Computed values

| compound | case | functional | local magnetic moment in the atomic spheres of the Ti at 6.96 fs [μ_B] | local magnetic moment in the atomic spheres of the Ti at 14.36 fs [μ_B] | local magnetic moment in the atomic spheres of the Ti at 20.84 fs [μ_B] | local magnetic moment in the atomic spheres of the Ti at 29.42 fs [μ_B] | local magnetic moment in the atomic spheres of the Ti at 39.54 fs [μ_B] | local magnetic moment in the atomic spheres of the Ti at 49.66 fs [μ_B] |
|---|---|---|---|---|---|---|---|---|
| initially bare TiN(100), then modified (N replaced by 2 O: 8.4 per nm²) | recoil ejection of Ti from the surface, kick along the outward normal to the Ti atom, which has 4 Ti-O bonds to the surface and lies 0.61 Å below the highest atom, 0.71 nm² cell at 0 K, one trajectory after a recoil of 15.6 eV | r2SCAN molecular dynamics | 0.00 | 0.80 | 1.32 | 1.64 | 1.93 | 2.06 |